Computed values

We ran HSE06 on Sb on Si's site next to interstitial Si in diamond cubic Si (Fd-3m) (charge 0, spin 1/2, about Cs symmetry, nucleus: Si with 4 Si at 2.32 to 2.37 Å, 5.08 Å from the atom with the most spin, mean of 2 alike) and found that its net spin on the atom (in its Voronoi cell) is 0.029 electrons, its net s spin on the atom (in its PAW sphere) is 0.005 electrons and its net p spin on the atom (in its PAW sphere) is 0.011 electrons.